Simulation summary

Calculations on the jump of one solute Al atom into a neighboring Ru vacancy in ruthenium (P6_3/mmc) (jump distance 2.64 Å, fractional displacement (0.33, 0.67, 0.5)) with LAK + a wind-force scattering model (remark: the same calculation in r2SCAN missed its lab check; its sign is often wrong in transition metals) yield an electron-wind parameter K = ρZ_wind for I ∥ jump vector, counted negative when the wind drives the atom along the electron flow of 69 μΩ-cm.
With RPBE + a wind-force scattering model, we obtain for the jump of one host Pd atom into a neighboring Pd vacancy in Al3 Pd2 (P-3m1) (jump distance 4.3 Å, fractional displacement (0.33, 0.67, 0.69)) (remark: the same calculation in r2SCAN missed its lab check; its sign is often wrong in transition metals; the jump passes through an intermediate minimum) an electron-wind parameter K = ρZ_wind for I ∥ jump vector, counted negative when the wind drives the atom along the electron flow of -233 μΩ-cm.
Calculations on the jump of one host Al atom into a neighboring Al vacancy in HfAl (Cmcm) (4.18 Å jump with fractional vector 1, 0.14, 0.5) with PBEsol + a wind-force scattering model (remark: the same calculation in r2SCAN missed its lab check; another atom leaves its site on the way; its sign is often wrong in transition metals) yield an electron-wind parameter K = ρZ_wind for I ∥ jump vector, counted negative when the wind drives the atom along the electron flow of -53 μΩ-cm.
With RPBE + a wind-force scattering model, we obtain for the jump of one host Ni atom into a neighboring Ni vacancy in Al3Ni (Pnma) (4.07 Å jump with fractional vector 0.26, 0.5, 0.11) (remark: the same calculation in r2SCAN missed its lab check; its sign is often wrong in transition metals; the jump passes through an intermediate minimum) an electron-wind parameter K = ρZ_wind for I ∥ jump vector, counted negative when the wind drives the atom along the electron flow of -288 μΩ-cm.
With LAK + a wind-force scattering model, we obtain for the jump of one host Mo atom into a neighboring Mo vacancy in molybdenum (Im-3m) (jump distance 2.73 Å, fractional displacement (0.5, 0.5, 0.5)) (remark: the same calculation in r2SCAN missed its lab check; its sign is often wrong in transition metals) an electron-wind parameter K = ρZ_wind for I ∥ jump vector, counted negative when the wind drives the atom along the electron flow of 64 μΩ-cm.
With PBEsol + a wind-force scattering model, we obtain for the jump of one solute Ti atom into a neighboring Cu vacancy in copper (Fm-3m) (jump distance 2.53 Å, fractional displacement (0, 0.5, 0.5)) (remark: the same calculation in r2SCAN missed its lab check) an electron-wind parameter K = ρZ_wind for I ∥ jump vector, counted negative when the wind drives the atom along the electron flow of -328 μΩ-cm.
Calculations on the jump of one solute Cu atom into a neighboring Au vacancy in gold (Fm-3m) (jump distance 2.92 Å, fractional displacement (0, 0.5, 0.5)) with RPBE + a wind-force scattering model (remark: the same calculation in r2SCAN missed its lab check) yield an electron-wind parameter K = ρZ_wind for I ∥ jump vector, counted negative when the wind drives the atom along the electron flow of -41 μΩ-cm.
Calculations on the jump of one host Zr atom into a neighboring Zr vacancy in Al3 Zr4 (P6/mmm) (migration path within the Zr 2e sublattice, length 2.8 Å, fractional vector [0, 0, -0.52]) with r2SCAN + a wind-force scattering model (remark: this method missed its lab check; the scattering model may not suit this case; not relaxed in its magnetic state; its sign is often wrong in transition metals) yield an electron-wind parameter K = ρZ_wind for I ∥ jump vector, counted negative when the wind drives the atom along the electron flow of -65 μΩ-cm.
With RPBE + a wind-force scattering model, we obtain for the jump of one solute Sn atom into a neighboring Ir vacancy in iridium (Fm-3m) (jump distance 2.72 Å, fractional displacement (0, 0.5, 0.5)) (remark: the same calculation in r2SCAN missed its lab check; its sign is often wrong in transition metals) an electron-wind parameter K = ρZ_wind for I ∥ jump vector, counted negative when the wind drives the atom along the electron flow of 66 μΩ-cm.
With PBEsol + a wind-force scattering model, we obtain for the jump of one solute Si atom into a neighboring W vacancy in tungsten (Im-3m) (jump distance 2.74 Å, fractional displacement (0.5, 0.5, 0.5)) (remark: the same calculation in r2SCAN missed its lab check; its sign is often wrong in transition metals) an electron-wind parameter K = ρZ_wind for I ∥ jump vector, counted negative when the wind drives the atom along the electron flow of 51 μΩ-cm.
Calculations on the jump of one host Si atom into a neighboring Si vacancy in cobalt disilicide (Fm-3m) (jump distance 2.66 Å, fractional displacement (0, 0, 0.5)) with LAK + a wind-force scattering model (remark: the same calculation in r2SCAN missed its lab check; may depend on the cell's size; its sign is often wrong in transition metals) yield an electron-wind parameter K = ρZ_wind for I ∥ jump vector, counted negative when the wind drives the atom along the electron flow of 333 μΩ-cm.
Calculations on the jump of one host Al atom into a neighboring Al vacancy in zirconium trialuminide (I4/mmm) (Al(4c) → Al(4c) jump between equivalent sites, d = 2.83 Å, fractional displacement (-0.5, -0.5, 0), D0_23 structure) with LAK + a wind-force scattering model (remark: the same calculation in r2SCAN missed its lab check; the calculated sign isn't robust; its sign is often wrong in transition metals) yield an electron-wind parameter K = ρZ_wind for I ∥ jump vector, counted negative when the wind drives the atom along the electron flow of -10 μΩ-cm.
With LAK + a wind-force scattering model, we obtain for the jump of one solute Sb atom into a neighboring Ag vacancy in Ag (Fm-3m) (2.9 Å jump with fractional vector 0, 0.5, 0.5) (remark: the same calculation in r2SCAN missed its lab check) an electron-wind parameter K = ρZ_wind for I ∥ jump vector, counted negative when the wind drives the atom along the electron flow of -659 μΩ-cm.
With PBEsol + a wind-force scattering model, we obtain for the jump of one host Al atom into a neighboring Al vacancy in copper dialuminide (I4/mcm) (jump distance 2.85 Å, fractional displacement (0.18, 0.18, -0.5)) (remark: the same calculation in r2SCAN missed its lab check) an electron-wind parameter K = ρZ_wind for I ∥ jump vector, counted negative when the wind drives the atom along the electron flow of -97 μΩ-cm.
With LAK + a wind-force scattering model, we obtain for the jump of one solute Zn atom into a neighboring Nb vacancy in niobium (Im-3m) (jump distance 2.86 Å, fractional displacement (0.5, 0.5, 0.5)) (remark: the same calculation in r2SCAN missed its lab check; its sign is often wrong in transition metals) an electron-wind parameter K = ρZ_wind for I ∥ jump vector, counted negative when the wind drives the atom along the electron flow of 55 μΩ-cm.
Calculations on the jump of one host Ir atom into a neighboring Ir vacancy in Al1 Ir1 (Pm-3m) (jump distance 2.99 Å, fractional displacement (1, 0, 0)) with LAK + a wind-force scattering model (remark: the same calculation in r2SCAN missed its lab check; the calculated sign isn't robust; its sign is often wrong in transition metals) yield an electron-wind parameter K = ρZ_wind for I ∥ jump vector, counted negative when the wind drives the atom along the electron flow of 59 μΩ-cm.
Calculations on the jump of one host Al atom into a neighboring Al vacancy in Al1 Mo3 (Pm-3n) (jump distance 4.28 Å, fractional displacement (0.5, 0.5, 0.5)) with r2SCAN + a wind-force scattering model (remark: this method missed its lab check; the scattering model may not suit this case; its sign is often wrong in transition metals) yield an electron-wind parameter K = ρZ_wind for I ∥ jump vector, counted negative when the wind drives the atom along the electron flow of 143 μΩ-cm.
Calculations on the jump of one solute Cu atom into a neighboring Al vacancy in Al (Fm-3m) (2.83 Å jump with fractional vector 0, 0.5, 0.5) with r2SCAN + a wind-force scattering model (remark: this method missed its lab check) yield an electron-wind parameter K = ρZ_wind for I ∥ jump vector, counted negative when the wind drives the atom along the electron flow of -91 μΩ-cm.
Calculations on the jump of one solute Mo atom into a neighboring Ta vacancy in Ta (Im-3m) (2.86 Å jump with fractional vector 0.5, 0.5, 0.5) with LAK + a wind-force scattering model (remark: the same calculation in r2SCAN missed its lab check; its sign is often wrong in transition metals) yield an electron-wind parameter K = ρZ_wind for I ∥ jump vector, counted negative when the wind drives the atom along the electron flow of 96 μΩ-cm.
Calculations on the jump of one host Ni atom into a neighboring Ni vacancy in nickel disilicide (Fm-3m) (jump distance 3.81 Å, fractional displacement (0, 0.5, 0.5)) with PBEsol + a wind-force scattering model (remark: the same calculation in r2SCAN missed its lab check; the real crystal may never be dilute in its defects; may depend on the cell's size; its sign is often wrong in transition metals; the jump passes through an intermediate minimum) yield an electron-wind parameter K = ρZ_wind for I ∥ jump vector, counted negative when the wind drives the atom along the electron flow of -222 μΩ-cm.